Calculated properties

compound  space group  system  expt.  functional  remark  result
Hf3Cu3Sn3Sb  R3c  -  -  r²SCAN  -  elastic shear modulus 62 GPa; Young's modulus 159 GPa
Os3Cu/Os(0001) under +2% strain at 400 °C and 100 Pa  -  -  -  VASP (RPBE)  -  lowest energy of exchange with the subsurface layer 1.06 eV; energy barrier for O + H 1.68 eV; activation energy for OH + H 1.25 eV; log10 t_clean (t_clean in seconds) 4.36
Na–O complex in Al18Ga18N36  -  -  -  VASP (PBE+U)  -  energy of the defect level above the VB edge 1.429 eV; E_b (hole capture) 0.473 eV; temperature position of the DLTS peak 699 K; C_n,rad 0.152 10⁻¹³ cm³/s
tetragonal Ba1 O5 Pt1 Y2  P4/mbm  (201) facet  -  r²SCAN  -  surface energy 1.49 J m⁻²
orthorhombic Cl6 Ga1 Rh1  Fdd2  -  -  a learned potential, on a structure that the potential relaxed and DFT didn't  -  MLIP-relaxed volume (no DFT relaxation) 21.85 Å³/atom; MLIP formation energy (MLIP-relaxed structure, no DFT relaxation) -1.088 eV per atom; energy relative to competing phases from a machine-learning potential, on a geometry optimized with the potential but not with DFT -3 meV per atom
tetragonal Al2 Mg1 Se4  I-4  Be replacing Al  -  the study of a defect (r²SCAN+rVV10, against HSE06's band edges)  -  mid-gap defect formation energy in the most favourable chemical-potential limit 0.40 eV
rhombohedral ordered Na0.5Li0.5ScO2  R-3m  -  -  r²SCAN  without LO-TO splitting  top zone-centre optical mode 641 1/cm
orthorhombic C1 N2 Th3  Immm  -  -  r²SCAN  -  formation energy -1.32 eV per atom
Σ5(310) symmetric tilt grain boundary of Ag doped with Be  -  -  -  PBE  -  interfacial energy of the grain boundary -0.069 J m⁻²; interfacial work of separation 1.76 J m⁻²; segregation energy of the least strongly bound solute atom -1.01 eV; grain boundary expansion 0.537 Å
rhombohedral Bi1 F6 Li1  R-3  -  -  r²SCAN+rVV10  -  formation energy -2.39 eV per atom
orthorhombic As2 Rb3 Y1  Ibam  -  -  r²SCAN+rVV10  -  atomic volume 39.0 Å³/atom
full-Heusler Rh2TiSn  -  -  -  r²SCAN  the magnetic order is undecided  largest atom-resolved magnetic moment 0.35 Bohr magnetons; magnetic polarization J 0.18 T; magnitude of the spin polarisation of the Fermi-level density of states 2 %; E(lowest non-FM order) − E(FM) 3 meV per magnetic atom
GaN: GaN with 2 C added and 1 N removed, structure 4e3c8f  -  -  -  Ours   (PBEsol)  -  energy relative to the starting structure 0.18 eV
SiC: 4H-SiC with 3 C removed, structure 7da9e4  -  -  -  Ours   (PBEsol)  -  energy relative to the starting structure -0.17 eV
TiRh  P4/mmm  -  TiRh (phase not stated): band gap = 0 eV (a metal, no gap)  r²SCAN  -  calculated energy gap 0.00 eV
Sm3Sc3Pd2Au  P-62m  -  -  r²SCAN  -  formation energy -0.62 eV per atom